Calculated properties

With GFN1-xTB (tight binding), we obtain for 6H-SiC in P63mc (started as P63mc) an energy relative to the R3m structure of -2.80 meV/atom.